Calculated properties

* LaY3Ni14 (R3m): PBEsol total magnetic moment per atom 0.12 μ_B/atom
* TiNb2V (F-43m), (110) surface, slab thickness = 4.5 Å: BEEF-vdW total magnetic moment per atom 0.53 μ_B/atom
* manganese disulfide (P6_3mc), 2D sheet, layer number N = 1: rev-vdW-DF2 total magnetic moment per atom 0.92 μ_B/atom
* TiMoAl4, (001)-oriented film, ~12 Å thick ({001} of the parent tetragonal lattice): rev-vdW-DF2 total magnetic moment per atom 0.00 μ_B/atom
* Sr2Ni3, (100)-oriented film, ca. 8 Å thick, outermost strontium exchanged for europium: PBEsol total magnetic moment per atom 1.25 μ_B/atom
* VFe5Pd2 (I4/mmm): r2SCAN (remark: doubtful) total magnetic moment per atom 1.43 μ_B/atom
* Ru2Co3Ni2 (R3m): r2SCAN total magnetic moment per atom 1.16 μ_B/atom
* YNpSb2 (P4/mmm): PBEsol total magnetic moment per atom 0.98 μ_B/atom